Within PBEsol, the neutral O_i defect in NaSrRhF6 [P312] (vs. pure elements, 27 atoms/cell) is found to have a defect formation enthalpy ΔHf of 0.96 eV. Within HSEsol, the neutral Sn_i defect in Sr2PdNi3Sn4 [P-4m2] (supercell size: 30 atoms) is found to have an average DOS within approximately ±0.4 eV of the Fermi level of 0.401 states/eV per atom. Within PBEsol, Rb4IrO4 [C2/m] is found to have an incompressibility of 29 GPa. The (110) surface plane of VW3Cr4 [P4/mmm] (6.3 Å thick layer) was studied in SevenNet-l3i5 (machine-learned potential), where its surface energy equals 3.56 J m-2. Within HLE16, the (100) surface of RuAl2 [Fddd] (10.6 Å film) is found to have an E_vac − EF of 5.19 eV. Within HISS, the neutral H_i defect in Ba2Pd3Ga4Sn [C222] (supercell size: 30 atoms) is found to have an average DOS within approximately ±0.4 eV of the Fermi level of 0.382 states/eV per atom. Within HSE06, Cs2KIrH6 [Fm-3m] is found to have a cell length a of 8.866 Å, a theoretical density of 4.796 g cm⁻³, a mean nearest-neighbor separation of 2.093 Å and a closest atom–atom distance of 1.691 Å. Within PBEsol, substitutional bismuth on the aluminum site in B2 IrAl [Pm-3m] (1 in 16) is found to have an average DOS within approximately ±0.4 eV of the Fermi level of 0.518 states/eV per atom. Within r²SCAN+D3(BJ), a two-dimensional crystal of AsP [P2_1/m] (4 ML) is found to have an E_vac − E_VBM of 4.94 eV. Within r²SCAN+rVV10, the (010) surface plane of NaCoNi2O6 [C2/m] (12.5 Å thick layer) is found to have an E_vac − E_VBM of 6.02 eV. Within r²SCAN+rVV10+SOC, the (110) surface plane of Hf2RhZn [P4/mmm] (11.6 Å thick layer) is found to have an average DOS within approximately ±0.2 eV of the Fermi level of 0.766 states/eV per atom. The Pd_Pt defect in MgIrPtZn [F-43m] (1 in every 8 substituted) was studied in r²SCAN+D3(BJ), where its substitution energy equals 0.24 eV. Within BEEF-vdW, Nb15Rh [Pm-3m] is found to have an average DOS within approximately ±0.4 eV of the Fermi level of 1.182 states/eV per atom. Within BEEF-vdW, a neutral V-on-Si antisite (site 6 of 6) in V2Co3NiSi6 [R3m] (36-atom cell) is found to have an average DOS within approximately ±0.4 eV of the Fermi level of 0.563 states/eV per atom. LiNbO3-type zinc metastannate [R3c] was studied in LDA, where its computed VBM–CBM gap equals 1.37 eV. As measured, ZnSnO3 (R3c) has a band gap of 3.4 eV. Within PBEsol, the (100) surface plane of CaIrPtSi2 [P4/nmm] (8.2 Å thick layer) is found to have a surface energy of 1.64 J m-2. The Zn_Cu defect in alpha-copper indium diselenide (1 in every 10 substituted) was studied in r²SCAN, where its cell length a equals 5.826 Å, its lattice constant c equals 11.72 Å, its average distance from the impurity site to the 4 nearest atoms equals 2.474 Å and its change in average atomic volume equals 1.213 %. Within r²SCAN, Mg7CdRh4 [Imma] (far pair) is found to have a d_min(Cd–Cd) of 4.501 Å. Within LDA, the neutral V_Se defect (site 1 of 6) in TaSn3S2Se6 [P3m1] (vs. pure elements, 48 atoms/cell) (remark: doubtful: it includes the strain energy of another functional's geometry) is found to have a defect formation enthalpy ΔHf of 2.03 eV. The As_Si defect in Ti3FeAl3Si2 [P31m] (1 in every 6 substituted) was studied in r²SCAN, where its average DOS within approximately ±0.4 eV of the Fermi level equals 0.715 states/eV per atom. Within HSE06, ordered PbHf0.75Ti0.25O3 [Pm] is found to have a formation energy of -2.52 eV per atom. Within SevenNet-0 (machine-learned potential), MnCo5 [P4/mmm] is found to have an incompressibility of 128 GPa. ordered Li2TlI0.5Cl2.5 [I-42m] was studied in HSE06, where its electron effective mass m* equals 0.82 m0. Within TM, SmMnSi [P4/nmm] is found to have a magnetic moment of 2.65 Bohr magnetons per atom.